First-principles data

| crystal | space group | functional | a [Å] | b-axis length [Å] | lattice constant c [Å] |
|---|---|---|---|---|---|
| NbPtPd4 | No. 65 | r²SCAN | 3.941 | 11.72 | 3.974 |